Simulation summary

fluorinated monoclinic HfO2(-111), with 18.3 F per nm², N atom (bonded to H, C and Si; one of 2 alike) of intact adsorbed SiH2(NHtBu)2, coverage 0.76 per nm² by PBEsol ΔSCF on r2SCAN+rVV10 geometries (remark: its lab check passed, but had no case like this; the surface is metastable, as it has a lower form; a bond of the surface opens) => core-level N 1s binding energy (from the vacuum level of the adsorbate-free surface, calibrated to one measured line) 403.72 eV